First-principles data

According to DFT (r2SCAN), Tl2TiF6 (space group P-3m1) has an elastic constant C33 of 45.56 GPa, an elastic constant C44 of 13.71 GPa, a Poisson's ratio (Hill average) of 0.353, a longitudinal speed of sound in a polycrystal of 2.811 km/s, a transverse speed of sound in a polycrystal of 1.338 km/s and an elastic Debye temperature of 177.8 K. At the DFT (PBE) level, Al3N2P (space group P3m1, no. 156) shows an elastic constant C33 of 305.0 GPa, an elastic constant C44 of 54.30 GPa, a Drude plasma energy (mean over directions) of 2.330 eV, a Drude plasma energy (in the basal plane) of 2.467 eV, a Drude plasma energy (along c) of 2.028 eV and a resistivity times mean free path, ρλ (mean over directions) of 46.49 10⁻¹⁶ Ω m². At the DFT (r2SCAN) level, MgCdZnO3 (space group P3m1) shows an elastic constant C33 of 231.7 GPa and an elastic constant C44 of 25.14 GPa. At the PBE+D3(BJ) level, TlGaS2 (thallium gallium disulfide) (space group P-6m2, no. 187) shows an elastic constant C33 of 39.12 GPa, an elastic constant C44 of 9.05 GPa and a Poisson's ratio (Hill average) of 0.269. At the DFT (PBEsol) level, TaN (tantalum nitride) (space group P63/mmc, no. 194) shows an elastic constant C33 of 847.0 GPa, an elastic constant C44 of 293.2 GPa, a Poisson's ratio (Hill average) of 0.248, a longitudinal speed of sound in a polycrystal of 6.486 km/s, a transverse speed of sound in a polycrystal of 3.756 km/s and an elastic Debye temperature of 564.6 K. At the DFT (PBEsol) level, Sc2Ni2SnTe (space group R3m) shows an elastic constant C33 of 192.4 GPa and an elastic constant C44 of 67.55 GPa. According to DFT-LDA, SnSSe (space group P3m1, no. 156) (in the GeSSe lattice) has an elastic constant C33 of 84.57 GPa, an elastic constant C44 of 17.41 GPa and a Poisson's ratio (Hill average) of 0.306. According to PBEsol+D3(BJ)-ATM, KLaHf2O6 (space group P4/mmm, no. 123) has an elastic constant C33 of 383.4 GPa, an elastic constant C44 of 74.56 GPa, a Poisson's ratio (Hill average) of 0.273, a longitudinal speed of sound in a polycrystal of 6.311 km/s, a transverse speed of sound in a polycrystal of 3.526 km/s and an elastic Debye temperature of 490.9 K.